Q: What does HSE06 on r2SCAN geometries give for a Ga atom (bonded to 4 O; 3.90 Å from the defect) at interstitial H (charge -1; as a hydroxyl; nearest metals Zn at 2.5 Å, Zn at 2.6 Å, Ga at 2.7 Å, Zn at 2.8 Å and Ga at 3.2 Å) in amorphous phase of InGaZnO4 (3 K/ps quench) (remark: such values missed their lab check; a learned potential made the glass; metals trap two of the electrons, and in HSE06 such forms are almost never as stable as charge +1; includes a lasting rearrangement of the glass)?
A: The ⁷¹Ga quadrupolar coupling constant C_Q is 16.8 MHz.